Simulation summary

MnZnS2 [P4/mmm] by PET-OMat-S (machine-learned potential) → K0 70 GPa
TaNbMo2O11 [R3m], 2D sheet, thickness of 2 layers by HSE06@PBE (remark: doubtful) → electron affinity (EA) 5.8 eV
AgCuS [Pnma], cadmium substituting for copper (Cd_Cu), 25% Cd-doped by PBEsol → theoretical energy separation between the highest filled and lowest empty states 0.000 eV
B11 ZrAg [P4/nmm], gold substituting for silver (Au_Ag), 1/16 substitution by r²SCAN+SOC (remark: doubtful: it includes the strain energy of another functional's geometry) → ΔE_sub -1.1 eV
In2GaAl3Sb2As4 [Cm] by PBEsol → electron effective mass 0.04 mₑ
BiSb3Se3Te3 [Pm], neutral Te vacancy (next to 1 Bi and 2 Sb), 40-atom cell by PBE+D3(BJ) → average outward movement of the atoms coordinating the defect site -0.208 Å, maximum change in position of a host atom 0.672 Å
(110) Fe2Co surface [Cmme], film thickness 3.5 Å by PBE → mean NN distance 2.305 Å, slab thickness between the outermost nuclei 2.185 Å, smallest interatomic separation 2.160 Å
WMoSe3Te [Pmn21], sheet, 1 layer by PET-OMat-S+D3(BJ) (machine-learned potential) → cleavage energy Ecl 0.6 J/m2
tistarite (Ti2O3), (0001) surface plane, film thickness 9.3 Å by PBE → surface energy per unit area 1.6 J/m2
(100) In3NAs2 surface [Imm2], film thickness 8.0 Å by HSE03 → ionization potential (IP) 5.4 eV
(11-20) ordered Hg0.5Zn0.5Se0.5Te0.5 surface [R3m], film thickness 6.5 Å by PBEsol → surface energy per unit area 0.3 J/m2
CdGeN2 [P3m1] by PW91 → mean density of states in a window of roughly ±0.2 eV centred on EF 0.123 states/eV per atom
rhombohedral Sb [R-3m], (0001) surface, 18.4 Å film by LDA (remark: doubtful: the k-mesh, or the interpolation on it, may be too coarse) → work function Φ 4.5 eV; vs experiment: Sb (R-3m): work function = 4.63 eV (clean surface in vacuum)
alpha-cristobalite-like CO2 [P41212] by PBE0@PBE → theoretical band-gap energy 9.8 eV
Si7CGe6 [Cm] by LAK → mean density of states in a window of roughly ±0.4 eV centred on EF 0.043 states/eV per atom
(110) Rb4HCl3 surface [P4/mmm], film thickness 9.7 Å by PBE0@PBE → ionization potential (IP) 5.0 eV
C [R-3m], sheet, 2 layers by PW91 → electron affinity (EA) 4.3 eV; vs experiment: C (graphene, P6/mmm): electron affinity = 4.6 eV (monolayer)
ordered Al0.5In0.5I3O9 [P3] by PBE → atomic volume 16 Å^3/atom
Pd4Ni2Ge3 [Amm2] by MACE-MPA-0 (machine-learned potential) → atomic volume 14 Å^3/atom
(11-20) ordered Ga0.5Al0.5N surface [R3m], film thickness 4.7 Å by PBE → theoretical lowest direct bandgap 1.358 eV
K2PO3F [Pnma], neutral K vacancy (8-fold site), 28-atom cell by AM05 (remark: doubtful: the moment doesn't fit the electron count, so bands are partly filled on this k-mesh) → net spin magnetization integrated over the cell 0.667 μB, max. atomic spin moment ms 0.148 μB
ordered ZnSe0.5S0.25Te0.25 [Pm], neutral tellurium-on-selenium antisite (Te_Se) (site 1 of 2), vs. pure elements, 32 atoms/cell by PET-OMAD-S+D3(BJ) (machine-learned potential) → formation energy E_f 0.6 eV
AuCuSn2 [P3m1], Zn substituting for Cu (site 3 of 3), 1 in 9 by WC (remark: doubtful) → mean density of states in a window of roughly ±0.4 eV centred on EF 0.316 states/eV per atom
(10-10) dhcp Pd surface, film thickness 9.5 Å by PBE (remark: doubtful: it includes the strain energy of another functional's geometry) → surface energy per unit area 1.4 J/m2; vs experiment: Pd (fcc, Fm-3m): mean surface energy = 2.1 J/m²
(11-20) ZnSiN2 surface [R3m], film thickness 9.2 Å by PBEsol → ionization potential (IP) 5.5 eV
(010) VWSi4 surface [Cmmm], film thickness 15.6 Å by PBEsol → work function Φ 4.4 eV
(10-10) ZnO surface, film thickness 5.6 Å by PBEsol → theoretical band-gap energy 1.3 eV; vs experiment: bulk ZnO (P63mc): band gap = 3.2 eV (bulk)
Ag4Te3 [R-3m] by PBEsol → E_f 0.0 eV atom⁻¹
MgCu2 Laves phase, neutral magnesium-site vacancy (V_Mg), Cu-rich environment, 24 atoms per supercell by PBE+D3(BJ) (remark: doubtful: it includes the strain energy of another functional's geometry) → formation energy E_f 1.8 eV
SnPtSSe3 [Pm], sheet, 2 layers by PBE+D3(BJ) → harmonic mean of the directional hole effective masses 0.406 mₑ
(110) TiVMnCo surface [P4mm], film thickness 6.2 Å by PBE → net spin moment 0.1 Bohr magnetons per atom
Hf5GeN8 [R-3m] by vdW-DF-C09 → harmonic mean of the directional hole effective masses 0.604 mₑ